## CsNaPaBr$_{6}$ [P$\bar{3}$1c, trigonal]
r²SCAN+rVV10 results
mean atoms-in-molecules (AIM) basin volume for Cs: 40.1 Å³
mean atoms-in-molecules (AIM) basin volume for Na: 9.5 Å³
mean atoms-in-molecules (AIM) basin volume for Pa: 20.8 Å³
mean atoms-in-molecules (AIM) basin volume for Br: 43.6 Å³

## Ca$_{3}$V$_{2}$O$_{8}$ (calcium orthovanadate) [C2/m, monoclinic]
GW (G0W0 from r²SCAN) results
theoretical E$_{g}$: 5.90 eV
experiment: Ca3V2O8 (R3c): optical gap 3.5 eV (fundamental absorption boundary, optical absorption)

## Sn3GeS4 [Pm]
r²SCAN+rVV10 shifted to the HSE06 gap results
theoretical offset of the absorption onset above the band gap: 0.55 eV
E$_{onset}$ (direct absorption, α = 10/μm): 2.16 eV
α$_{direct}$ at λ = 589 nm: 8.1 per μm
limiting efficiency of a 0.5-micrometre-thick solar cell based on the direct absorption spectrum: 17.6 %

## Zr2PdAl6 [P-3m1]
r2SCAN results
G: 57.4 GPa
tensile modulus: 148 GPa
Poisson ratio (ν): 0.29
density ρ: 4.86 g/cm3
hydrostatic bulk modulus: 118 GPa
A$_{U}$: 0.28